First-principles data

| formula | case | method | remark | result |
|---|---|---|---|---|
| methylated amorphous SiO2 (a model of SiOCH), with 2.8 Si-CH3 and 1.4 OH per nm² | reaction O-H* + Ir(acac)3 → O-Ir(acac)2* + Hacac (Ir(acac)3 = tris(acetylacetonato)iridium) at a full inhibitor layer of (dimethylamino)trimethylsilane (bound by SiMe3(NMe2) + H* → SiC3H9* + C2H7N; 0.7 per nm²), 1.45 nm² cell | r2SCAN+rVV10 | one patch of a glass that a learned potential made; the slab may have a lower form | shorter active H-O distance in the transition state 1.00 Å; longer forming-or-breaking H-O distance at the TS 1.45 Å; reacting iridium–oxygen distance at the transition state, shortest of 3 2.03 Å; longest of the 3 reacting Ir–O distances at the transition state 2.72 Å |
| gas-phase ion-pair formation e⁻ + S(OH)(OEt) → S(OH)⁻ + OEt⁺ (rearranged) + e⁻ | - | r2SCAN-D4//ωB97X-D3(BJ) | not checked against measurements | E_th (thermochemical, 0 K) 7.50 eV |
| Ga-Zn-O in the amorphous phase (Ga:Zn at. ratio 2:1) | Ga atom (neighbours O at 1.78, 1.82, 1.89 and 2.00 Å; nearest metal Ga at 2.75 Å; 2.42 Å from the defect) at an O vacancy (charge +1; the missing O was bonded to 2 Ga and 1 Zn; nearest metals Ga at 1.5 Å, Zn at 2.3 Å, Ga at 2.4 Å, Ga at 3.0 Å and Ga at 3.1 Å) | r2SCAN | not checked against measurements; a learned potential made the glass; this method's Ga and In couplings were 30 to 70% too small in two measured radicals; the isotropic part lacks core polarization; this form is never the stable one in HSE06 | A_iso(⁶⁹Ga) 29.7 MHz; ⁶⁹Ga principal HFCC (smallest in magnitude) 18.6 MHz; gallium-69 principal hyperfine parameter A of intermediate magnitude 18.9 MHz; gallium-69 principal hyperfine parameter A of largest magnitude 51.6 MHz |
| hafnium-doped wurtzite ZnO (4.17% of the cation sites) with 4.17% compensating cation vacancies | stress-free, one quasi-random Zn44Hf2O48 cell | HSE06 | the same calculation in r2SCAN+rVV10 missed its lab check | in-plane optical dielectric constant (perpendicular to c) 3.67; extraordinary component of the high-frequency dielectric tensor, E ∥ c 3.73 |